Calculated properties

hexagonal MnFeP (P-62m), neutral vacancy on the P sublattice (next to 3 Fe and 6 Mn), 27-atom host supercell by vdW-DF-C09 -> density of states within about 0.4 eV of the Fermi energy 0.625 states/eV per atom, spin polarization around the Fermi energy -24.22 %, total spin magnetic moment of the cell 40.52 Bohr magnetons, largest on-site spin moment 2.994 Bohr magnetons
BaCaLa<sub>2</sub>Rh (P2/m) by r2SCAN+D3(BJ)-ATM -> density of states within about 0.4 eV of the Fermi energy 0.968 states/eV per atom